DFT results

## GaTa$_{2}$C MAX phase, arsenic replacing gallium (AsGa), substitution level 1/8
r²SCAN+rVV10 results
remark: doubtful
substitution energy: 0.54 eV

## MoTi$_{3}$N$_{2}$ in C2/m, #12, (100)-oriented surface, 4.2 Å thick
DFT-r2SCAN results
work function φ: 3.15 eV

## NiIr$_{4}$Y$_{5}$ in P4/mmm, #123, (110)-oriented surface, 9.4 Å thick
SevenNet-l3i5 (machine-learned potential) results
surface energy σ: 0.85 J/m²

## Cs2TcBr6 in Fm-3m
PET-OMat-S (machine-learned potential) results
cell volume per atom: 38.0 Å³/atom

## Co$_{9}$MnV$_{2}$ in P4/mmm, #123
DFT-PBEsol results
mean density of states in a window of roughly ±0.4 eV centred on E$_{F}$: 1.190 states/eV per atom
spin polarization ratio near the Fermi energy: 22.74 %
max. atomic spin moment m$_{s}$: 1.913 μ_B

## Ba5SnGe2 in Fmmm, Ca substituting for Ba (14-fold site), 1 in 20
DFT-r2SCAN results
unit-cell edge length a: 12.25 angstrom
lattice constant b: 12.25 angstrom
lattice parameter c: 16.93 angstrom
average bond length at the dopant site (14 nearest neighbors): 3.811 angstrom
lattice volume change on a per-atom basis: -1.250 %

## Hf3Rh2PdGaAl2 in Amm2
TASK results
theoretical band-gap energy: 0.00 eV

## Sn$_{3}$CuAg$_{11}$Sb in Pmm2, #25, neutral silver vacancy (VAg) (site 6 of 6), supercell of 32 atoms
DFT-r2SCAN results
mean outward relaxation of the nearest neighbours around the defect: -0.042 angstrom
largest displacement of a host atom: 0.072 angstrom

## HgMgTe$_{2}$ in P$\bar{4}$m2, #115, neutral tellurium vacancy (VTe), 32-atom cell, μ$_{i}$ = μ$_{i}$(pure element)
DFT-PBEsol results
defect formation enthalpy ΔH$_{f}$: 2.15 eV

## MgLa2MnO6 in R-3, (11-20) surface, 5.5 Å film
HISS results
remark: doubtful: the result may have an error that comes from the set-up or the analysis
max. atomic spin moment m$_{s}$: 2.639 μ_B

## HfTaSnSe6 in P3m1
SCAN results
mean density of states in a window of roughly ±0.4 eV centred on E$_{F}$: 0.239 states/eV per atom

## Cu$_{4}$Nb$_{4}$TaSi$_{4}$ in I4/m, #87, silver replacing copper (AgCu), substitution level 1/8
DFT-PBEsol results
substitution energy: 0.93 eV

## Zr$_{8}$Sc in P6/mmm, #191
PET-MAD-S 1.6 (machine-learned potential) results
ΔE$_{f}$: -0.01 eV per atom

## Li$_{2}$FrAs, (010) surface slab, thickness: approx. 14 Å, indexing: ordered cell, substitution: Na for outermost Li
DFT-HSE06 results
ionization potential: 2.10 eV

## VAlO$_{4}$ in F$\bar{4}$3m, #216
MACE-MPA-0 (machine-learned potential) results
Hill shear modulus: 21.28 GPa
E$_{VRH}$: 59.36 GPa
second-order elastic constant C$_{11}$: 112.0 GPa
second-order elastic constant C$_{12}$: 84.89 GPa
second-order elastic constant C$_{44}$: 28.78 GPa
Poisson's ratio from the Hill-averaged bulk and shear moduli: 0.395

## Al$_{2}$Ag$_{2}$Sr in P4/nmm, #129
HISS results
cell volume per atom: 22.3 Å³/atom

## RhMnHf$_{2}$ in P4/mmm, #123, copper replacing manganese (CuMn), substitution level 1/8
DFT-HSE06 results
substitution energy: -0.37 eV

## Al$_{2}$CS in I$\bar{4}$2d, #122, (110)-oriented surface, 8.9 Å thick
r²SCAN+D3(BJ) results
remark: doubtful: it includes the strain energy of another functional's geometry
surface energy σ: 1.83 J/m²

## Al$_{2}$GaAs$_{2}$Sb in Imm2, #44, (010)-oriented surface, 18.5 Å thick
DFT-PBEsol results
surface energy σ: 0.83 J/m²

## Nb6WIr in Amm2, Ti substituting for Nb (site 1 of 4), 1 in 24
PET-OMat-S (machine-learned potential) results
substitution energy: 0.00 eV

## In2Ga2S3Se3 in R3, neutral Cu interstitial, 40-atom cell
DFT-HSE06 results
theoretical largest eigenvalue gap in the neighborhood of the Fermi level: 0.622 eV
theoretical energy gap between occupied and unoccupied states: 0.000 eV

## ZnNiIrSr in R3m, #160, (11$\bar{2}$0)-oriented surface, 6.3 Å thick
DFT-PBEsol results
mean density of states in a window of roughly ±0.2 eV centred on E$_{F}$: 0.983 states/eV per atom

## M-type TaLuO$_{4}$, platinum replacing tantalum (PtTa), substitution level 1/4
DFT-HSE06 results
theoretical largest eigenvalue gap in the neighborhood of the Fermi level: 1.899 eV
theoretical energy gap between occupied and unoccupied states: 1.401 eV
net spin magnetization integrated over the cell: 1 μ_B
max. atomic spin moment m$_{s}$: 0.420 μ_B

## Al$_{4}$CuAg in P3m1, #156, neutral aluminum-on-copper antisite (AlCu), 24-atom cell, μ$_{i}$ = μ$_{i}$(pure element)
DFT-PBEsol results
remark: doubtful
defect formation enthalpy ΔH$_{f}$: -0.34 eV